Simulation summary

According to transition-state theory on rev-vdW-DF2//r2SCAN+rVV10, RuO4 adsorbed on a full inhibitor layer of butanoic acid (bound by nPrCOOH → C4H7O2* + ½ H2; 5.6 per nm²), less one molecule per cell, on pristine TiN(100) (1.78 nm² surface unit cell) (remark: not checked against measurements; with estimated vibrations) has an Arrhenius activation energy E$_{a}$,des for desorption of the intact molecule, T = 250 °C of 4.10 eV, a log10 of the first-order rate constant for molecular desorption in s⁻¹ at 150 °C of -31.1, a log10 of the first-order rate constant for molecular desorption in s⁻¹ at 250 °C of -21.8 and a log10 of the first-order rate constant for molecular desorption in s⁻¹ at 350 °C of -15.4.

At the HSE06-D3(BJ)//r2SCAN+rVV10 level, the reaction C2H5* + H2O → C2H6O + H* at a full inhibitor layer of iodoethane (bound by EtI → C2H5* + I*; 1.7 per nm²) on amorphous HfO$_{2}$ surface with an OH density of 6.7 nm⁻² (1.19 nm² surface unit cell) (remark: r2SCAN+rVV10 missed its lab check on layers' densities and losses; one patch of a glass that a learned potential made) shows a barrier height measured from the adsorbed state of 2.02 eV, a ΔE‡ relative to the separated reactants of 1.31 eV and a reaction energy to the adsorbed products, relative to the separated reactants of -0.72 eV.

According to optB88-vdW//r2SCAN+rVV10, the reaction Ru(EtCp)2 → C14H17Ru* + H* (by C-H scission, on the surface's metal atoms; Ru(EtCp)2 = bis(ethylcyclopentadienyl)ruthenium) on (2×1)-O/W(110) with 1/2 ML of O at 3-fold sites (1.13 nm² surface unit cell) (remark: not checked against measurements) has a reaction energy to the adsorbed products, relative to the separated reactants of -1.26 eV.

According to r2SCAN+rVV10, the reaction [C6H5N]H* + NiCp2 → [C6H5N]Ni(C5H5)* + CpH (NiCp2 = bis(cyclopentadienyl)nickel) at a full inhibitor layer of aniline (bound by aniline → C6H6N* + ½ H2; 1.9 per nm²), less one molecule per cell, on pristine Ru(0001) (1.57 nm² surface unit cell) (remark: not checked against measurements) has a ΔE, separated reactants → separated products of -1.01 eV.